Computed values

orthorhombic lanthanum yttrium oxide (Pnma, No. 62) by HISS → calculated bandgap 7.18 eV
NbMoAlC (P63mc), Cr substituting for Mo, 1 in 8 by DFT-PBEsol → density of states N(E) averaged over approximately EF ± 0.4 eV 0.475 states/eV per atom
In3Ga2As3Sb2 (Imm2) by PET-MAD-S 1.6 (machine-learned potential) → wavenumber of the lowest-lying optical phonon at the Brillouin zone centre (negative if imaginary) 36.06 cm⁻¹
zinc-blende mercuric selenide, Ir_Hg center, 1 of 16 replaced by AM05 (remark: doubtful: it includes the strain energy of another functional's geometry) → substitution energy E_sub 2.19 eV
4Hc-tantalum diselenide by rVV10 → density of states N(E) averaged over approximately EF ± 0.4 eV 0.690 states/eV per atom
GaInAg2Te4 (I-42m, No. 121) by WC (remark: doubtful: it includes the strain energy of another functional's geometry) → enthalpy of formation -0.15 eV/atom
GaIr2TiLa (I-4m2, No. 119), (100) face, 4.1 Å thick film by PET-OMat-S (machine-learned potential) → surface energy σ 1.27 J/m^2
Al5In2Sb7 (I-4m2, No. 119), Sn_Al center (site 3 of 3), 1 of 10 replaced by PET-OMAD-S (machine-learned potential) → substitution energy E_sub 0.48 eV
Al6Cu2Ir5Co (Pm, No. 6) by DFT-PBEsol → density of states N(E) averaged over approximately EF ± 0.4 eV 0.645 states/eV per atom, spin polarization ratio near the Fermi energy -2.73 %, largest atomic spin magnetic moment 0.583 μ_B, ΔH_mix relative to Co3CuAl3 (R3m) and Ir3CuAl3 (R3m) 0.033 meV atom⁻¹
Ti2Ga2O7 (P2_1/c, No. 14), Cd_Ga center, 1 of 8 replaced by SOGGA → calculated widest band gap in the vicinity of the Fermi level 2.778 eV, calculated HOMO-LUMO energy gap ΔEHL 0.322 eV
CoIr3 (P-6m2, No. 187) by rMS-RPBEl → density of states N(E) averaged over approximately EF ± 0.4 eV 1.074 states/eV per atom, spin polarization ratio near the Fermi energy 0.78 %, largest atomic spin magnetic moment 1.931 μ_B
SnGe2Si4 (Imm2, No. 44), neutral V_Sn center (next to 4 Si), calculated in a cell of 28 atoms by DFT (r2SCAN) (remark: doubtful: a label or description may not fit the structure that was computed) → mean radial displacement of the defect's first coordination shell (positive outward) -0.823 Å
silicon (P2_1/m, No. 11), (100) face, d_slab = 14.2 Å, hydrogen termination by WC → calculated smallest direct gap 0.775 eV [experiment: bulk Si (Fd-3m): smallest direct gap = 3.4 eV (298 K, at Γ)]
Nb2CSSe, freestanding sheet by DFT-PBEsol → density of states N(E) averaged over approximately EF ± 0.4 eV 0.249 states/eV per atom
Al5Ru6W (Cmmm, No. 65), (010) face, 12.7 Å thick film by hybrid DFT (HSE06) → density of states N(E) averaged over approximately EF ± 0.2 eV 0.326 states/eV per atom
La2Pd2In (P4/mbm), Pt substituting for Pd, 1 in 12 by DFT-PBEsol → density of states N(E) averaged over approximately EF ± 0.4 eV 0.654 states/eV per atom